Simulation summary

ωB97X-D3(BJ) predicts that gaseous OsF4 (name: osmium tetrafluoride) (remark: a ground state's spin is unsure) has a zero-point vibrational energy of 0.232 eV, a lowest harmonic vibrational wavenumber of 56 cm^-1 and a harmonic wavenumber of the highest-frequency mode of 720 cm^-1. r²SCAN+rVV10 gives the 10-cation-layer brookite TiO2(100) slab in vacuum (indexed with a = 9.2 Å, b = 5.4 Å, c = 5.1 Å, no adsorbates) (remark: not checked against measurements; rough) a triplet energy relative to the singlet of 3.1 eV. transition-state theory on optB88-vdW//r²SCAN+rVV10 predicts that the reaction O-H* + WF6 → O-WF5* + HF on amorphous HfO2 with 6.7 OH per nm² (1.19 nm² cell, gas at 10 Pa) (remark: r2SCAN+rVV10 missed its lab check on sticking probabilities; a higher saddle may lie on the way; a lower path may exist; one patch of a glass that a learned potential made) has a log kb (base 10, backward reaction, s⁻¹) at 250 °C of 7.3 and a decadic logarithm of the reaction probability per incident molecule at 250 °C of 0.0. CCSD(T)//ωB97X-D3(BJ) predicts that the gas-phase dissociative electron attachment e⁻ + Sb(OMe)2 → Sb(OMe) + OCH3⁻ (remark: not checked against measurements) has a thermochemical reaction threshold ΔE(0 K) of 1.36 eV. r²SCAN ΔSCF on HSE06 geometries gives a Si atom (bonded to 3 O at 1.62 to 1.66 Å and 1 Si at 2.47 Å; 1.3 Å from the defect's centre; 5.6 Å into the amorphous SiO2 from the interface) at an O vacancy (charge 0; 5.6 Å into the amorphous SiO2 from the interface) in a stack of SiO2 on Si0.75Ge0.25(001) strained to Si (remark: atoms' shifts narrowly missed their lab check; one small model of the interface; the alloy is an ordered stand-in; the frozen core made Si's shifts 12% too large in test molecules) a Si 2p BE shift vs. the same atom without the defect of -0.61 eV. HISS gives Sb on Si's site in α-quartz SiO2 (space group P3221) (net spin 1 μB at charge 0 and 0 μB at charge -1, in a metastable form at charge 0) (remark: such values missed their lab check) a relaxation energy in charge state 0, from the equilibrium geometry of charge state -1 of 1.49 eV, a Huang–Rhys factor S for relaxation in charge state 0 from the geometry of charge state -1 of 54, an effective vibrational energy ħΩ of the charge 0 state along the 0/-1 configuration coordinate of 22 meV, a relaxation energy in charge state -1, from the equilibrium geometry of charge state 0 of 1.70 eV, a Huang–Rhys factor S for relaxation in charge state -1 from the geometry of charge state 0 of 51 and an effective vibrational energy ħΩ of the charge -1 state along the 0/-1 configuration coordinate of 28 meV. DD-PBE0 on HSE06 geometries predicts that the vacancy-Al pair (v_{O}–Al_{Si}) in sinoite (Si2N2O) (charge 0, spin 1/2, about C1 symmetry, nucleus: Al with 3 N at 1.79 to 1.80 Å, part of the defect, 3.14 Å from the atom with the most spin) (remark: this charge is never the stable one; the isotropic part lacks core polarization) has a ²⁷Al isotropic hyperfine coupling constant of 63.9 MHz and an axial part b of the aluminum-27 hyperfine interaction (A∥ = A_iso + 2b) of 12.0 MHz. transition-state theory on rev-vdW-DF2//r²SCAN+rVV10 gives the ligand transfer O* + SO2Cl2 → O-SO2Cl* + Cl*, which hands Cl to a top Zr atom (originally bonded to 6 O) on bare monoclinic ZrO2(-111) (1.33 nm² cell) (remark: not checked against measurements) a log10 of the rate per empty site in s⁻¹ for gas-phase reactant at 1 Torr crossing the barrier at 150 °C of 2.5, a log10 of the rate per empty site in s⁻¹ for gas-phase reactant at 1 Torr crossing the barrier at 250 °C of 2.1, a log10 of the rate per empty site in s⁻¹ for gas-phase reactant at 1 Torr crossing the barrier at 350 °C of 1.9, a log10(k/s⁻¹) from the adsorbed state at 150 °C of 6.6, a log10(k/s⁻¹) from the adsorbed state at 250 °C of 7.7 and a log10(k/s⁻¹) from the adsorbed state at 350 °C of 8.5. LAK on r²SCAN geometries predicts that a Ga atom (bonded to 6 O; 3.79 Å from the defect) at interstitial H (charge +1; as a hydroxyl; nearest metals Zn at 2.2 Å, Ga at 2.4 Å, Zn at 2.4 Å, In at 2.6 Å and In at 2.8 Å) in amorphous oxide with a metal composition of In:Ga:Zn = 2:1:1 (remark: such values missed their lab check; a learned potential made the glass) has a ⁷¹Ga NMR quadrupolar coupling parameter C_Q of 9.1 MHz. r²SCAN-D4/SMD//B3LYP-D4 with no outer waters gives the aqueous conversion of [ScF2(H2O)4]⁺ (octahedral, singlet) to [ScF2(H2O)5]⁺ (pentagonal bipyramidal, singlet) (balanced by liquid water) (remark: not checked against measurements) a Gibbs energy change under standard-state conditions at 25 °C of 14.8 kJ mol⁻¹. rev-vdW-DF2 predicts that CpH adsorbed on Al-terminated Al3Ti(110) has a ΔE_ZPE,ads of 0.02 eV, a q_Bader(ads) of -0.88 e, a work function change upon adsorption at one adsorbate per 1.4 nm² of -0.19 eV and a highest harmonic vibrational frequency of the adsorbate of 3112 cm^-1. HSE predicts that O vacancy with added F near the amorphous SiO2/amorphous InGaZnO4 interface (1.3 Å from interface 1 on the amorphous InGaZnO4 side) (remark: one site in one model; a lower structure may be missing; not checked against measurements) has an energy change on passivation, atoms exchanged with F2 molecules, Fermi level at midgap of amorphous InGaZnO4 (negative if exothermic) of -2.99 eV and a ΔE of the reaction defect + HF → passivated defect + 1/2 H2 at EF = midgap of amorphous InGaZnO4 (ΔE < 0 exothermic) of -0.09 eV. r²SCAN+rVV10 predicts that O-adsorbed Rh(100) (θ = 13.9 O/nm², initially adsorbate-free surface) (1.15 nm² surface cell) (remark: a rebuilt layer, which a real surface needn't reach; its electronic state is in doubt; this method missed its lab check on level shifts) has a work function Φ of 6.71 eV and a work function change relative to the unmodified surface of 1.51 eV. optB88-vdW//rev-vdW-DF2 gives CH3NCH2 on the mixed aluminum/iridium-terminated IrAl (110) surface (remark: the same calculation in rev-vdW-DF2 missed its lab check on binding energies) a harmonic Gibbs free energy of adsorption at 10 Pa and 200 °C of -0.20 eV, a harmonic Gibbs free energy of adsorption at 10 Pa and 300 °C of 0.08 eV and a harmonic Gibbs free energy of adsorption at 10 Pa and 400 °C of 0.36 eV. B2GP-PLYP-D3(BJ)//ωB97X-D3(BJ) gives the electron-attachment-induced cleavage of vapor-phase WF(OH) into neutral W(OH) and the atomic fluorine anion (remark: not checked against measurements; a ground state's spin is unsure) a thermochemical reaction threshold ΔE(0 K) of 3.07 eV. HSE gives the vacancy-Al pair (v_{O}–Al_{La}) in A-La2O3 (most favourable atomic arrangement for each defect charge) (remark: its two charges lie on unlike sites or axes; not checked against measurements) a transition level ε(+/0) measured from the VBM of 4.39 eV, a pressure coefficient of the (+1/0) charge transition level with respect to the valence band edge of 7 meV/GPa and a pressure coefficient of EC − ε(+1/0) of -2 meV/GPa. ωB97M-V/C-PCM//B3LYP-D4 gives Si(CH3)(OSiH3)3 + S(O)2(OH)(OOH) → Si(OCH3)(OSiH3)3 + H2SO4 (in water) (undissociated solutes at 1 mol L⁻¹ in pure water, no explicit solvent molecules) (remark: checked against only a few measurements) a Gibbs free energy of reaction at 25 °C of -345.0 kJ mol⁻¹. optB88-vdW//r²SCAN+rVV10 gives the reaction MoCl5 → MoCl4* + Cl* (opening one of the surface's Si-N bonds) on a-Si3N4 with 4.3 F/nm² and 4.3 NH/nm² (1.16 nm² supercell) (remark: not checked against measurements; its edge-sharing tetrahedra may be unusually reactive; one patch of a glass that a learned potential made; the slab has a lower form) a reaction energy from the separated reactants to the adsorbed products of -0.93 eV. r²SCAN+rVV10//rev-vdW-DF2 predicts that Ta(CH3O) adsorbed on Al-terminated Al3Ta(110) (remark: the same calculation in rev-vdW-DF2 missed its lab check) has a formation energy relative to Ta(s), CH4(g), H2O(g) and H2(g) of 1.23 eV. r²SCAN with HSE06 band edges predicts that the Si interstitial in 2H-AlN (remark: a lower state may be missing; the guest may have taken a host atom's site; an unsure finite-size correction; such peaks were too low in GaN) has a vertical emission energy for radiative electron capture by the +4 state of 1.46 eV. LAK on r²SCAN geometries predicts that an O atom (bonded to 3 In and 1 Zn; 2.71 Å from the defect) at an O vacancy holding one H (charge +1; as H on metal; the missing O was bonded to 3 In and 1 Zn; nearest metals In at 2.0 Å, In at 2.3 Å, In at 2.5 Å, Zn at 2.6 Å and Zn at 2.6 Å) in amorphous In-Zn oxide (In:Zn = 1:1) (remark: such values missed their lab check; a learned potential made the glass) has a ¹⁷O quadrupole coupling constant (C_Q) of 3.00 MHz. DLPNO-CCSD(T)/CBS//B3LYP-D4 plus ωB97M-V/SMD solvation gives H2O2 + SiH(SiH3)3 → H2O + Si(OH)(SiH3)3 (in water) (undissociated solutes at 1 mol L⁻¹ in pure water, no explicit solvent molecules) (remark: checked against only a few measurements) a Gibbs free energy of reaction at 25 °C of -401.8 kJ mol⁻¹. PBEsol on HSE06 geometries predicts that the mean line of the regular O atoms inside the amorphous HfO2 in a stack of HfO2 on indium-terminated (001) InP (remark: one small model of the interface) has a standard deviation of the site-resolved initial-state O 1s XPS shifts of 0.31 eV. LAK on r²SCAN geometries gives a Ga atom (bonded to 5 O; 2.33 Å from the defect) at interstitial H (charge +1; as a hydroxyl; nearest metals Ga at 2.3 Å, Zn at 2.4 Å, Ga at 2.8 Å, In at 3.1 Å and Zn at 3.2 Å) in amorphous oxide with a metal composition of In:Ga:Zn = 4:2:3 (remark: such values missed their lab check; a learned potential made the glass) a ⁷¹Ga NMR quadrupolar coupling parameter C_Q of -14.3 MHz.